First-principles data

Within DFT (LDA), the (110) surface of RuNi2Cu in P4/mmm, No. 123 (5.4 Å thin film) is found to have a γ_surf of 3.17 J/m2.
The (10-10) surface of Hf2AsP in R-3m, No. 166 (6.4 Å thin film) was studied in DFT (PBEsol), where its vacuum work function equals 4.34 eV.
The (100) surface of SrO3 in Aea2, No. 41 (17.6 Å thin film) was studied in mBEEF, where its ionisation energy equals 4.46 eV.
Within DFT (r2SCAN), Ru_{Fe} in MnFeSi2 in P4/mmm, No. 123 (1/8 substitution) is found to have an a of 3.907 angstrom, a lattice parameter c of 2.751 angstrom, an average bond length at the dopant site (8 nearest neighbors) of 2.450 angstrom and a volumetric strain based on volume per atom of 1.625 %.
Pt_{Ta} in wolframite-type InTaO4 (1/4 substitution) was studied in DFT (r2SCAN), where its net μ_spin per cell equals 1 μ_B and its maximum local spin moment equals 0.326 μ_B.
Within rVV10, neutral V_{Br} in NbOBrI2 in C2/m, No. 12 (simulation box of 30 atoms) (remark: doubtful: differences from other cells or methods may come from unequal k-meshes, smearings or other settings) is found to have a maximum local spin moment of 0.255 μ_B.
Fe_{Ti} in Ba2TiO4 in P21/c, No. 14 (1/4 substitution) was studied in hybrid DFT (HSE06), where its substitution energy equals 6.19 eV.
Within vdW-DF3-opt1, neutral Sr_{Ca} (next to 3 Ca, 1 Sr and 12 Zn) in SrCa3Zn8 in P3m1, No. 156 (simulation box of 36 atoms) is found to have an average DOS within approximately ±0.4 eV of the Fermi level of 0.488 states/eV per atom.
Within PBEsol+U, neutral Vac_{O} in UV2O6 in P-31m, No. 162 (simulation box of 27 atoms) (remark: doubtful) is found to have an average DOS within approximately ±0.4 eV of the Fermi level of 0.472 states/eV per atom and a spin polarisation of the electronic states near the Fermi level of 88.52 %.
Within LDA+U, Ir substituting for Ru in half-Heusler VRuSb in F-43m (1 in 8) is found to have a net μ_spin per cell of 1 μ_B and a maximum local spin moment of 0.336 μ_B.
The (110) surface of Hf3Pd5 in P4/mmm, No. 123 (7.2 Å thin film) was studied in hybrid DFT (HSE06) (remark: doubtful), where its average DOS within approximately ±0.2 eV of the Fermi level equals 0.391 states/eV per atom.
Within rVV10, neutral Te_{Mn} in MnTe2 in Cmcm, No. 63 (simulation box of 24 atoms) is found to have an average nearest-neighbor outward relaxation at the defect site of 0.273 angstrom and a largest displacement of a host atom of 0.276 angstrom.
Within r²SCAN+rVV10, the (110) surface of MoCr4 in I4/m (9.1 Å film) is found to have an average DOS within approximately ±0.2 eV of the Fermi level of 0.816 states/eV per atom.
Neutral V_{Ag} in YAgSeTe in Cmm2, No. 35 (32-site supercell, all Δμ = 0 relative to the elemental phases) was studied in DFT (r2SCAN), where its E_form equals 0.71 eV.
The (0001) surface of MgAg3In3 in R-3, No. 148 (11.1 Å thin film) was studied in DFT (PBEsol), where its vacuum work function equals 4.19 eV.
Si_{Ga} in SrCuGa2Al in I-4m2, No. 119 (1/10 substitution) was studied in DFT (PBEsol), where its substitution energy equals -0.17 eV.
Within hybrid DFT (HSE06), the (110) surface of Ca3Ag2Zn in P4/mmm, No. 123 (7.7 Å thin film) (remark: doubtful: it includes the strain energy of another functional's geometry) is found to have a γ_surf of 0.63 J/m2.
Within DFT (r2SCAN), Fe2CoPt3Ni2 in Pmmm, No. 47 is found to have an average DOS within approximately ±0.4 eV of the Fermi level of 0.452 states/eV per atom, a spin polarisation of the electronic states near the Fermi level of -42.27 % and a maximum local spin moment of 3.368 μ_B.
Within DFT (r2SCAN), Ag_{Cu} in MgScCu2Ga2 in P-3m1, No. 164 (1/12 substitution) is found to have an a of 4.275 angstrom, a lattice parameter c of 6.135 angstrom, an average bond length at the dopant site (3 nearest neighbors) of 2.572 angstrom and a volumetric strain based on volume per atom of 1.231 %.
PbCdSnTe3 in Imm2, No. 44 was studied in DFT (PBEsol), where its average DOS within approximately ±0.2 eV of the Fermi level equals 0.199 states/eV per atom.
Within DFT (PBEsol), Sb_{Hg} in Cu2HgSiSe2Te2 in Fmm2, No. 42 (1/4 substitution) is found to have a theoretical occupied-unoccupied gap of 0.000 eV.
Within TM, SrLaAuSTe2 in Cmcm, No. 63 is found to have a theoretical minimum vertical band gap of 0.936 eV.
Within DFT (PBEsol), In_{Si} (site 5 of 5) in SnSi5N8 in Pm, No. 6 (1/10 substitution) (remark: doubtful: the moment doesn't fit the electron count, so bands are partly filled on this k-mesh) is found to have a net μ_spin per cell of 0.617 μ_B and a maximum local spin moment of 0.159 μ_B.
Within optB88-vdW, neutral V_{Nb} (site 1 of 3) in SrNb7O9 in P4/mmm, No. 123 (simulation box of 34 atoms) is found to have an average DOS within approximately ±0.4 eV of the Fermi level of 0.250 states/eV per atom.
Within hybrid DFT (HSE06), Y_{Sn} in Ni3Sn in P63/mmc, No. 194 (1/6 substitution) is found to have an average DOS within approximately ±0.4 eV of the Fermi level of 0.404 states/eV per atom.
Mg2ZrTi in P4mm was studied in DFT (r2SCAN), where its ΔEf equals 0.02 eV atom⁻¹.
Within optB88-vdW, a freestanding sheet of InRhF6 in C2/m, No. 12 (1 layer thick) is found to have an E_vac − E_CBM of 5.96 eV.
Within MACE-MPA-0 (machine-learned potential), spinel CdIn2O4 is found to have a ΔEf of -1.61 eV atom⁻¹.
Neutral V_{Zn} (site 1 of 2) in Zn3GeSb4 in I-42m, No. 121 (simulation box of 32 atoms) was studied in DFT (PBEsol), where its average DOS within approximately ±0.4 eV of the Fermi level equals 0.465 states/eV per atom.
Si_{Sn} in NaCl-type SnTe (1/16 substitution) was studied in DFT (r2SCAN) (remark: doubtful: the cells may differ in a second way, such as a distortion that only some of them made, so their differences needn't come from the stated change), where its a equals 6.389 angstrom, its average bond length at the dopant site (6 nearest neighbors) equals 3.119 angstrom and its volumetric strain based on volume per atom equals 0.793 %.
Within SG4, the (001) surface of B-Ta2O5 in C2/c (13.4 Å film) (remark: doubtful: it includes the strain energy of another functional's geometry) is found to have a γ_surf of 1.61 J/m2.
Bi_{Si} in high-pressure clinoenstatite (MgSiO3) (1/8 substitution) was studied in DD-RSH-CAM, where its theoretical occupied-unoccupied gap equals 3.950 eV, its net μ_spin per cell equals 1 μ_B and its maximum local spin moment equals 0.276 μ_B.